Calculated properties

MACE-MPA-0 (machine-learned potential) predicts that the (110) surface of Fe2CoNi2 (I4/mmm) (3.5 Å film) has a surface formation energy of 2.1 J/m2.
GGA-PBE gives the (001) surface of GaCl2 (Pnna) (4.7 Å film) (remark: doubtful: it includes the strain energy of another functional's geometry) a surface formation energy of 0.0 J/m2.
r²SCAN gives the (100) surface plane of Cu<sub>2</sub>Ge<sub>2</sub>Th (I4/mmm) (8.3 Å thick film) (remark: doubtful: it includes the strain energy of another functional's geometry) a surface formation energy of 1.5 J/m2.
LDA gives the (0001) surface plane of ε-In<sub>2</sub>S<sub>3</sub> (8.8 Å thick film) (remark: doubtful: it includes the strain energy of another functional's geometry) a surface formation energy of 0.2 J/m2.
PET-OMat-S (machine-learned potential) predicts that the (110) surface plane of CoCu<sub>3</sub> (Pmmm) (4.1 Å thick film) has a surface formation energy of 1.5 J/m2.
GGA-PBEsol predicts that the (110) surface plane of EuO (Fm-3m) (8.8 Å thick film) has a surface formation energy of 1.3 J/m2.
GGA-PBEsol gives the (100) surface plane of Fe<sub>4</sub>Ni (C2/m) (5.7 Å thick film) a surface formation energy of 3.2 J/m2.
WC predicts that the (110) surface plane of IrRu (P4/mmm) (7.7 Å thick film) (remark: doubtful: it includes the strain energy of another functional's geometry) has a surface formation energy of 3.4 J/m2.